a regular Al–O bond near the Al₂O₃/As-terminated In₀.₅Ga₀.₅As(001) interface (1.0 Å into the amorphous Al2O3 from interface 1, the upper As-terminated (001) face of In0.5Ga0.5As against Al2O3, total charge 0, reaction: Al-O + HCl → Al-Cl + H-O) was studied in RPBE + transition-state theory with a kT/h prefactor (remark: one path at one site in one model; the bonds that change differ from those named; an end point may not be fully relaxed; more than one step, with one saddle converged; not checked against measurements), where its log10 of the zero-point-corrected reverse rate per second (at 125 °C) equals -7.8 and its log10 of the zero-point-corrected reverse rate per second (at 400 °C) equals 0.9. a shorted capacitor of polar (Pca21) Hf0.5Zr0.5O2 (001) on Ti-ended TiN(111) and under Mo(110) (8 cation planes thick, ordered alloy, rock-salt TiN and bcc Mo strained to fit the film, abrupt single-domain model, polarization counted from cubic fluorite, polarized away from the top interface, planes counted from the interface that the polarization points away from) was studied in r2SCAN+rVV10 (remark: not checked against measurements; the film became distorted at an interface), where its density of states at the Fermi level in cation plane 7 equals 0.043 per eV per cation and its density of states at the Fermi level in cation plane 8 equals 0.30 per eV per cation. Within HISS, fluorine substituting for oxygen in amorphous gallium zinc oxide with Ga:Zn = 2:1 (average over sites) (remark: a learned potential made the glass; not checked against measurements; a lower hop is often missed; one hop doesn't show how mobile it is) is found to have a lowest single-hop barrier (charge +1, F moves to another place) of 1.69 eV. Within HSE06 hybrid DFT, a germanium atom occupying a gallium lattice site next to a calcium atom occupying a gallium lattice site in wurtzite gallium nitride (space group P6₃mc) (charge +1, spin 1/2, about C1 symmetry, nucleus: Ge with 4 N at 1.83 to 1.89 Å, part of the defect, 4.92 Å from the atom with the most spin) (remark: the isotropic part lacks core polarization) is found to have a principal ⁷³Ge hyperfine value (smallest in size) of 0.07 MHz, a principal ⁷³Ge hyperfine value (middle in size) of 0.13 MHz and a principal ⁷³Ge hyperfine value (largest in size) of 0.14 MHz.